Task: estimate the VASP (PBEsol) result for a crystal of GeO2 grown under hydrogen at 10^−4 bar, anion share 0.3 and a temperature of 700 °C, with aluminum doping of 10^20 per cm³ (remark: hydrogen from H2 or its compound with the anion, whichever gives it the lower chemical potential).
Answer: Fermi energy at 300 K 0.0815 eV, common logarithm of the compensating charge per cubic centimetre 19.63 and thermodynamic supersaturation 0.433 eV